{"compound": "TaWV2P4", "space_group": "Fmm2", "method": "DFT-HSE06", "electronic density of states near the Fermi level (within about 0.2 eV) [states/eV per atom]": 0.315}